We ran derived from G0W0@HSE06 on tetragonal Na4CdOF4 in P42/m, No. 84 and found that its ΔEg (G₀W₀ − HSE06) is 1.57 eV.
When monoclinic Ba2SrAl2N4 in C2/c, No. 15 is calculated with DFT-r2SCAN, the volumetric mass density is 5.27 g/cc, the energy relative to the most stable decomposition products is 65 meV per atom and the cohesive energy (E_coh) is 4.67 eV per atom.
When the (10-17) surface plane of rhombohedral Zn2AuInO4 in R3m, No. 160 is calculated with DFT-r2SCAN (remark: may be polar), the surface energy per unit area is 1.07 J/m².
When Cu2Zn2O3 in I41/amd is calculated with DFT-r2SCAN, the volumetric mass density is 5.78 g/cc, the energy relative to the most stable decomposition products is 168 meV per atom and the cohesive energy (E_coh) is 3.74 eV per atom.